Computed values

[PBEsol ΔSCF on r2SCAN+rVV10 geometries] InGaZnO4 (amorphous, 6.9 surface OH per nm²), surface Ga atom (bonded to 4 O, and to Cl of the adsorbate; 1.0 Å below the adsorbate-free surface's top heavy atom) beside the adsorbed product of the step O-H* + HfCl4 → O-HfCl3* + HCl, adsorbed at a surface density of 0.86 × 10¹⁴ per cm² (remark: its lab check passed, but had no case like this; one small patch, and a learned potential made the glass; the surface is metastable, as it has a lower form; its calibration, in a metal, may not carry over; the product may have lower forms): core-level Ga 2p3/2 binding energy (from the vacuum level of the adsorbate-free surface, calibrated to one measured line) = 1122.32 eV